Calculations on adsorbed CH2NH on Ru(10-15) with rev-vdW-DF2 (remark: this method missed its lab check on binding energies) yield a harmonic-oscillator adsorption free energy at 10 Pa, 200 °C of -1.05 eV, a harmonic-oscillator adsorption free energy at 10 Pa, 300 °C of -0.79 eV and a harmonic-oscillator adsorption free energy at 10 Pa, 400 °C of -0.53 eV. Calculations on SiH3Cl on the Si-terminated PtSi(011) surface (axes b < a < c) with optB88-vdW//rev-vdW-DF2 (remark: the same calculation in rev-vdW-DF2 missed its lab check on binding energies) yield a harmonic-oscillator adsorption free energy at 10 Pa, 200 °C of 0.68 eV, a harmonic-oscillator adsorption free energy at 10 Pa, 300 °C of 0.89 eV and a harmonic-oscillator adsorption free energy at 10 Pa, 400 °C of 1.10 eV. Calculations on CH3OH adsorbed on Al-terminated γ-TiAl(110) with r2SCAN+rVV10//rev-vdW-DF2 (remark: the same calculation in rev-vdW-DF2 missed its lab check on binding energies; the slab's lower magnetic state isn't used) yield a harmonic-oscillator adsorption free energy at 10 Pa, 200 °C of 0.36 eV, a harmonic-oscillator adsorption free energy at 10 Pa, 300 °C of 0.59 eV and a harmonic-oscillator adsorption free energy at 10 Pa, 400 °C of 0.82 eV. With RPBE//rev-vdW-DF2, we obtain for TaF3* on Si-terminated TaSi2(10-12) (remark: the same calculation in rev-vdW-DF2 missed its lab check on binding energies; some starts fell apart, so it may be short-lived) a harmonic-oscillator adsorption free energy at 10 Pa, 200 °C of -0.87 eV, a harmonic-oscillator adsorption free energy at 10 Pa, 300 °C of -0.60 eV and a harmonic-oscillator adsorption free energy at 10 Pa, 400 °C of -0.33 eV. Calculations on adsorbed AlClI2 on Al/Sc-terminated Al3Sc(111) with r2SCAN+rVV10//rev-vdW-DF2 (remark: the same calculation in rev-vdW-DF2 missed its lab check on binding energies) yield a harmonic-oscillator adsorption free energy at 10 Pa, 200 °C of -1.01 eV, a harmonic-oscillator adsorption free energy at 10 Pa, 300 °C of -0.75 eV and a harmonic-oscillator adsorption free energy at 10 Pa, 400 °C of -0.49 eV. Calculations on SiH3F adsorbed on Mo(111) with rev-vdW-DF2 (remark: this method missed its lab check on binding energies; some starts fell apart, so it may be short-lived) yield a harmonic-oscillator adsorption free energy at 10 Pa, 200 °C of -0.36 eV, a harmonic-oscillator adsorption free energy at 10 Pa, 300 °C of -0.12 eV and a harmonic-oscillator adsorption free energy at 10 Pa, 400 °C of 0.12 eV. Calculations on O2* on Al-terminated RuAl(100) with optB88-vdW//rev-vdW-DF2 (remark: the same calculation in rev-vdW-DF2 missed its lab check on binding energies) yield a harmonic-oscillator adsorption free energy at 10 Pa, 200 °C of -2.44 eV, a harmonic-oscillator adsorption free energy at 10 Pa, 300 °C of -2.20 eV and a harmonic-oscillator adsorption free energy at 10 Pa, 400 °C of -1.97 eV. Calculations on Ni(CH2CHCH2)2 adsorbate on Ni-terminated δ-Ni2Si(100) (lattice axes b < a < c) with r2SCAN+rVV10//rev-vdW-DF2 (remark: the same calculation in rev-vdW-DF2 missed its lab check on binding energies) yield a harmonic-oscillator adsorption free energy at 10 Pa, 200 °C of -1.83 eV, a harmonic-oscillator adsorption free energy at 10 Pa, 300 °C of -1.55 eV and a harmonic-oscillator adsorption free energy at 10 Pa, 400 °C of -1.26 eV. With optB88-vdW//rev-vdW-DF2, we obtain for SiF3CH3 bound to the silicon-terminated (10-11) face of hexagonal-phase MoSi2 (remark: the same calculation in rev-vdW-DF2 missed its lab check on binding energies) a harmonic-oscillator adsorption free energy at 10 Pa, 200 °C of 0.73 eV, a harmonic-oscillator adsorption free energy at 10 Pa, 300 °C of 0.95 eV and a harmonic-oscillator adsorption free energy at 10 Pa, 400 °C of 1.17 eV. With rev-vdW-DF2, we obtain for Rh(cod)Cp adsorbed on Rh(111) (cod: 1,5-cyclooctadiene) (remark: this method missed its lab check on binding energies) a harmonic-oscillator adsorption free energy at 10 Pa, 200 °C of -0.19 eV, a harmonic-oscillator adsorption free energy at 10 Pa, 300 °C of 0.09 eV and a harmonic-oscillator adsorption free energy at 10 Pa, 400 °C of 0.37 eV. Calculations on SiCl2F2/t-WSi2(112) (Si-terminated) with rev-vdW-DF2 (remark: this method missed its lab check on binding energies) yield a harmonic-oscillator adsorption free energy at 10 Pa, 200 °C of 0.87 eV, a harmonic-oscillator adsorption free energy at 10 Pa, 300 °C of 1.11 eV and a harmonic-oscillator adsorption free energy at 10 Pa, 400 °C of 1.34 eV. Calculations on Al(acac)Cl2(ads) on CoAl(110) terminated by a mixed Al/Co layer (acac: acetylacetonate) with rev-vdW-DF2 (remark: this method missed its lab check on binding energies) yield a harmonic-oscillator adsorption free energy at 10 Pa, 200 °C of -0.58 eV, a harmonic-oscillator adsorption free energy at 10 Pa, 300 °C of -0.25 eV and a harmonic-oscillator adsorption free energy at 10 Pa, 400 °C of 0.07 eV. Calculations on HCl adsorbed on Si-terminated Mo5Si3(110) with optB88-vdW//rev-vdW-DF2 (remark: the same calculation in rev-vdW-DF2 missed its lab check on binding energies) yield a harmonic-oscillator adsorption free energy at 10 Pa, 200 °C of 0.67 eV, a harmonic-oscillator adsorption free energy at 10 Pa, 300 °C of 0.86 eV and a harmonic-oscillator adsorption free energy at 10 Pa, 400 °C of 1.05 eV. With rev-vdW-DF2, we obtain for Al(CH3CH(CH2)CH3)2(dmap) adsorbed on Al-terminated θ-CuAl2(001) (dmap: 1-dimethylamino-2-propoxide) (remark: this method missed its lab check on binding energies) a harmonic-oscillator adsorption free energy at 10 Pa, 200 °C of -0.24 eV, a harmonic-oscillator adsorption free energy at 10 Pa, 300 °C of 0.07 eV and a harmonic-oscillator adsorption free energy at 10 Pa, 400 °C of 0.37 eV. With optB88-vdW//rev-vdW-DF2, we obtain for BHCl2 adsorbed on W(110) (remark: the same calculation in rev-vdW-DF2 missed its lab check on binding energies) a harmonic-oscillator adsorption free energy at 10 Pa, 200 °C of -1.03 eV, a harmonic-oscillator adsorption free energy at 10 Pa, 300 °C of -0.77 eV and a harmonic-oscillator adsorption free energy at 10 Pa, 400 °C of -0.50 eV. With rev-vdW-DF2, we obtain for adsorbed NH3 on Ni/Si-terminated NiSi(111) (remark: this method missed its lab check on binding energies) a harmonic-oscillator adsorption free energy at 10 Pa, 200 °C of -0.01 eV, a harmonic-oscillator adsorption free energy at 10 Pa, 300 °C of 0.21 eV and a harmonic-oscillator adsorption free energy at 10 Pa, 400 °C of 0.43 eV. Calculations on adsorbed CH3CH(CH3)CH3 on Al/Ni-terminated NiAl(110) with rev-vdW-DF2 (remark: this method missed its lab check on binding energies) yield a harmonic-oscillator adsorption free energy at 10 Pa, 200 °C of 0.72 eV, a harmonic-oscillator adsorption free energy at 10 Pa, 300 °C of 0.94 eV and a harmonic-oscillator adsorption free energy at 10 Pa, 400 °C of 1.15 eV. Calculations on atomic F adsorbed on Si-terminated C54-TiSi2(111) with RPBE//rev-vdW-DF2 (remark: the same calculation in rev-vdW-DF2 missed its lab check on binding energies) yield a harmonic-oscillator adsorption free energy at 10 Pa, 200 °C of -3.68 eV, a harmonic-oscillator adsorption free energy at 10 Pa, 300 °C of -3.48 eV and a harmonic-oscillator adsorption free energy at 10 Pa, 400 °C of -3.27 eV. Calculations on Si3H8* on Si-terminated NiSi2(111) with rev-vdW-DF2 (remark: this method missed its lab check on binding energies) yield a harmonic-oscillator adsorption free energy at 10 Pa, 200 °C of 0.71 eV, a harmonic-oscillator adsorption free energy at 10 Pa, 300 °C of 0.95 eV and a harmonic-oscillator adsorption free energy at 10 Pa, 400 °C of 1.19 eV. Calculations on N2 on the Si-terminated IrSi(011) surface (axes b < a < c) with r2SCAN+rVV10//rev-vdW-DF2 (remark: the same calculation in rev-vdW-DF2 missed its lab check on binding energies) yield a harmonic-oscillator adsorption free energy at 10 Pa, 200 °C of 0.72 eV, a harmonic-oscillator adsorption free energy at 10 Pa, 300 °C of 0.89 eV and a harmonic-oscillator adsorption free energy at 10 Pa, 400 °C of 1.06 eV. With optB88-vdW//rev-vdW-DF2, we obtain for CO2 adsorbed on RhSi(011) (MnP type, b < a < c setting) with Si termination (remark: the same calculation in rev-vdW-DF2 missed its lab check on binding energies) a harmonic-oscillator adsorption free energy at 10 Pa, 200 °C of 0.39 eV, a harmonic-oscillator adsorption free energy at 10 Pa, 300 °C of 0.63 eV and a harmonic-oscillator adsorption free energy at 10 Pa, 400 °C of 0.87 eV. With RPBE//rev-vdW-DF2, we obtain for NH3* on Si-terminated NbSi2(10-12) (remark: the same calculation in rev-vdW-DF2 missed its lab check on binding energies) a harmonic-oscillator adsorption free energy at 10 Pa, 200 °C of 0.72 eV, a harmonic-oscillator adsorption free energy at 10 Pa, 300 °C of 0.95 eV and a harmonic-oscillator adsorption free energy at 10 Pa, 400 °C of 1.17 eV. Calculations on CH3OH* on Al-terminated Al3Ti(110) with r2SCAN+rVV10//rev-vdW-DF2 (remark: the same calculation in rev-vdW-DF2 missed its lab check on binding energies) yield a harmonic-oscillator adsorption free energy at 10 Pa, 200 °C of 0.40 eV, a harmonic-oscillator adsorption free energy at 10 Pa, 300 °C of 0.63 eV and a harmonic-oscillator adsorption free energy at 10 Pa, 400 °C of 0.86 eV. With rev-vdW-DF2, we obtain for SiHCl3 adsorbed on Cu(111) (remark: this method missed its lab check on binding energies) a harmonic-oscillator adsorption free energy at 10 Pa, 200 °C of 0.82 eV, a harmonic-oscillator adsorption free energy at 10 Pa, 300 °C of 1.05 eV and a harmonic-oscillator adsorption free energy at 10 Pa, 400 °C of 1.28 eV. With rev-vdW-DF2, we obtain for adsorbed Rh(CH2CHCH2)3 on Al/Rh-terminated RhAl(110) (remark: this method missed its lab check on binding energies) a harmonic-oscillator adsorption free energy at 10 Pa, 200 °C of 0.52 eV, a harmonic-oscillator adsorption free energy at 10 Pa, 300 °C of 0.79 eV and a harmonic-oscillator adsorption free energy at 10 Pa, 400 °C of 1.06 eV. With rev-vdW-DF2, we obtain for SiBr2Cl2 adsorbed on the Si-terminated TiSi(210) surface (b < c < a) (remark: this method missed its lab check on binding energies) a harmonic-oscillator adsorption free energy at 10 Pa, 200 °C of 0.58 eV, a harmonic-oscillator adsorption free energy at 10 Pa, 300 °C of 0.83 eV and a harmonic-oscillator adsorption free energy at 10 Pa, 400 °C of 1.09 eV. Calculations on adsorbed PH3 on Co(0001) with rev-vdW-DF2 (remark: this method missed its lab check on binding energies; some starts fell apart, so it may be short-lived) yield a harmonic-oscillator adsorption free energy at 10 Pa, 200 °C of -0.19 eV, a harmonic-oscillator adsorption free energy at 10 Pa, 300 °C of 0.03 eV and a harmonic-oscillator adsorption free energy at 10 Pa, 400 °C of 0.24 eV. Calculations on CH3C(CH2)CH3 adsorbed on the Mo/N-terminated (001) surface of β-Mo2N with optB88-vdW//rev-vdW-DF2 (remark: the same calculation in rev-vdW-DF2 missed its lab check on binding energies) yield a harmonic-oscillator adsorption free energy at 10 Pa, 200 °C of -0.15 eV, a harmonic-oscillator adsorption free energy at 10 Pa, 300 °C of 0.11 eV and a harmonic-oscillator adsorption free energy at 10 Pa, 400 °C of 0.38 eV. Calculations on MoI3* on Si-terminated Mo3Si(110) with RPBE//rev-vdW-DF2 (remark: the same calculation in rev-vdW-DF2 missed its lab check on binding energies) yield a harmonic-oscillator adsorption free energy at 10 Pa, 200 °C of -1.82 eV, a harmonic-oscillator adsorption free energy at 10 Pa, 300 °C of -1.52 eV and a harmonic-oscillator adsorption free energy at 10 Pa, 400 °C of -1.22 eV. With rev-vdW-DF2, we obtain for HCN adsorbed on Si-terminated ZrSi2(021) (axes c < a < b) (remark: this method missed its lab check on binding energies) a harmonic-oscillator adsorption free energy at 10 Pa, 200 °C of -0.54 eV, a harmonic-oscillator adsorption free energy at 10 Pa, 300 °C of -0.28 eV and a harmonic-oscillator adsorption free energy at 10 Pa, 400 °C of -0.02 eV. Calculations on C2H2 adsorbed on Ir(111) with rev-vdW-DF2 (remark: this method missed its lab check on binding energies) yield a harmonic-oscillator adsorption free energy at 10 Pa, 200 °C of -1.78 eV, a harmonic-oscillator adsorption free energy at 10 Pa, 300 °C of -1.51 eV and a harmonic-oscillator adsorption free energy at 10 Pa, 400 °C of -1.26 eV. With optB88-vdW//rev-vdW-DF2, we obtain for Al(CH3CH(CH2)CH3)2(CH3) adsorbed on Al-terminated Al3Ta(110) (remark: the same calculation in rev-vdW-DF2 missed its lab check on binding energies; a bond is so stretched that an adsorbate may be little more than its pieces) a harmonic-oscillator adsorption free energy at 10 Pa, 200 °C of 0.04 eV, a harmonic-oscillator adsorption free energy at 10 Pa, 300 °C of 0.35 eV and a harmonic-oscillator adsorption free energy at 10 Pa, 400 °C of 0.67 eV.